Calculated properties

| compound | symmetry | case | functional | remark | result |
|---|---|---|---|---|---|
| monoclinic V₁₀Fe | C2/m | - | BLYP | - | electronic density of states near the Fermi level (within about 0.4 eV) 1.313 states/eV per atom |
| tetragonal MnCr₃Te₄ | P-42m | - | PET-OMat-S (machine-learned potential) | - | ΔHf 0.05 eV atom⁻¹ |
| orthorhombic Fe₃Pd₃Mn₂ | Pmmm | ε_biax = +0.8% in the (001) plane | PBEsol | not the ground state | cell volume per atom 13.3 Å³ per atom |
| tetragonal ordered TaNiAl₀.₅In₀.₅ | P-4m2 | - | LDA | - | C44 81.67 GPa; Poisson's ratio (Voigt–Reuss–Hill average) 0.284; longitudinal wave speed cL in a polycrystal 5.269 km/s; transverse sound velocity vt of the polycrystalline aggregate 2.893 km/s; elastic-constant Debye temperature TD 381.3 K |
| orthorhombic Y₃GaSe₂ | Immm | - | PET-MAD-S 1.6 (machine-learned potential) | - | ΔHf -1.69 eV atom⁻¹ |
| orthorhombic Ni₅B₂ | Cmmm | spin-restricted | PBEsol | - | electronic density of states near the Fermi level (within about 0.4 eV) 0.995 states/eV per atom; energy with respect to the ferromagnetically initialized state 1.88 meV per Ni atom |
| trigonal CsCuIrCl₆ | P312 | - | PBEsol+DMFT | - | maximum dynamically screened moment of a d shell in the paramagnetic state 0.003 μB; largest unscreened (instantaneous) d-shell local moment 0.104 μB; m*/m_band 1.000 |
| IrMn2Al3 | P4/mmm | - | LDA | - | net spin moment 0.56 μB per atom |